Computed values

When CuGa3As2Se2 (space group P-4m2) is calculated with r2SCAN, the V/N is 22.3 Å3/atom.